DFT results

Calculations on the Zn_Al-Zn_Al complex in wurtzite AlN (charge -1, spin 1/2, about Cs symmetry, nucleus: Zn with 4 N at 1.99 to 2.04 Å, part of the defect, 2.03 Å from the atom with the most spin) with DFT-HSE06 (remark: the isotropic part lacks core polarization) yield a ⁶⁷Zn principal hyperfine coupling constant (smallest in magnitude) of -20.5 MHz, a ⁶⁷Zn principal hyperfine coupling constant (intermediate in magnitude) of -30.5 MHz and a ⁶⁷Zn HFC tensor eigenvalue of greatest magnitude of -39.5 MHz.